Calculated properties

According to PBEsol, Mg3ZnF8 (Pmmm) has a formation energy of -3.25 eV/atom.
At the r2SCAN level, Al3PAs2 (I-4m2) shows a formation energy of -0.67 eV/atom.
According to r2SCAN, Al₃N₄Y (Pm3̄m) has a formation energy of -1.09 eV/atom.
According to r2SCAN+D3(BJ), CuO₄Zn₃ (Cm) (remark: doubtful: it includes the strain energy of another functional's geometry) has a formation energy of -1.34 eV/atom.
According to r2SCAN, CaO₄Zn₃ (I4̄2m) has a formation energy of -1.98 eV/atom.
According to PBE, AlInN₂ (P3m1) has a formation energy of -0.53 eV/atom.
According to PBEsol, LiNaPd₆ (C2/m) has a formation energy of -0.06 eV/atom.
According to PBE, GaIn₃Te₄ (Cmmm) (remark: doubtful: it includes the strain energy of another functional's geometry) has a formation energy of -0.25 eV/atom.
According to r2SCAN+D3(BJ), Al₂AsP (P4̄m2) (remark: doubtful: it includes the strain energy of another functional's geometry) has a formation energy of -0.66 eV/atom.
According to MACE-MPA-0 (machine-learned potential), ErNbO2 (R-3m) has a formation energy of -2.32 eV/atom.
At the rev-vdW-DF2 level, MoSSe₃V (P3m1) shows a formation energy of -0.78 eV/atom.
According to PBEsol, WTi3O8 (P2/m) has a formation energy of -2.82 eV/atom.